Computed values

Crystal & Space group & System & Method & Remark & Energy of formation [eV/atom] & expt. \\
\hline
YRu2Zn3 & P6/mmm & - & PBEsol & - & -0.19 & - \\
Rh7Ni2 & P-31m & - & MACE-MPA-0 (machine-learned potential) & - & 0.03 & - \\
Na2Li4UO6 & P-3m1, no. 164 & - & r2SCAN+D3(BJ)-ATM & - & -2.30 & - \\
Fe4ZnGaN2 & P-6m2 & - & HSE06 & doubtful: the cell isn't fully relaxed & 0.12 & - \\
BaNbSb2 & R-3m, no. 166 & - & r2SCAN & - & -0.53 & - \\
Ti2SiMoC4 & P3m1, no. 156 & - & OFR2 & doubtful: it includes the strain energy of another functional's geometry & -0.08 & - \\
ScGaV2O8 & P-1, no. 2 & - & r2SCAN & - & -2.72 & - \\
Co3CuAl4 & Pmmm & - & r2SCAN & - & -0.49 & - \\
Ag3NbS3Te & R3m, no. 160 & - & PET-MAD-S 1.6 (machine-learned potential) & - & -0.52 & - \\
TaMoCo5Pt & P4/mmm, no. 123 & - & LDA & doubtful: it includes the strain energy of another functional's geometry & -0.25 & - \\
NiGeS3 & P-31m & - & PET-OMat-S (machine-learned potential) & doubtful: it includes the strain energy of another functional's geometry & -0.17 & - \\
TaMn2Ga & Fm-3m & - & r2SCAN+rVV10 & - & -0.20 & - \\
CaMgTl2Al & I-4m2, no. 119 & - & MACE-MPA-0 (machine-learned potential) & - & -0.11 & - \\
Si5S6 & C2/m, no. 12 & - & r2SCAN & - & -0.07 & - \\
CaIrFeGe2 & I-4m2, no. 119 & - & PBEsol & - & -0.51 & - \\
AgTi7 & Fm-3m, no. 225 & - & RPA@r2SCAN & - & 0.10 & - \\
ScTaN2O & P4mm, no. 99 & - & HSE06 & - & -1.86 & - \\
LaCuS2 & P6_3/mmc, no. 194 & - & AM05 & - & -1.26 & - \\
Sn2Re2STe7 & P3m1, no. 156 & - & r2SCAN+rVV10 & - & 0.09 & - \\
LiMnBiO & Pmma, no. 51 & - & BEEF-vdW & - & -1.01 & - \\
Zr6RuGa2 & P-62m, no. 189 & - & PBEsol & - & -0.46 & - \\
Ca2Pd2GaSn3 & Cm, no. 8 & - & r2SCAN & - & -0.69 & - \\
CaLu2O4 & Fd-3m, no. 227 & - & PBEsol & - & -3.44 & - \\
Nb5MnAu4 & P4/mmm, no. 123 & - & optB86b-vdW & doubtful: it includes the strain energy of another functional's geometry & -0.10 & - \\
Mg4SnSiO8 & P3m1, no. 156 & - & rMS-RPBEl & - & -2.30 & - \\
Ag3AuS2 & R32 & - & SG4 & - & 0.03 & - \\
Ru2PtGa3 & P4/mmm, no. 123 & - & PBEsol & - & -0.45 & - \\
PbGe11Si2 & R3m, no. 160 & - & r2SCAN & - & 0.08 & - \\
Ba4Pd4Li3AgZn4 & R3m, no. 160 & - & r2SCAN+SOC & - & -0.41 & - \\
Ba6Bi3N2 & I4/mmm, no. 139 & - & HSE06 & doubtful: it relaxed to a cell whose proportions differ from the given one's by over 8% & -0.62 & - \\
LaAuSe2 & Pnnm, no. 58 & - & PBEsol & - & -1.22 & - \\
MgS & P63mc & started as P63mc & LDA & doubtful: it includes the strain energy of another functional's geometry & -1.51 & MgS (niningerite, Fm-3m): formation enthalpy -345.7 kJ/mol (298.15 K) \\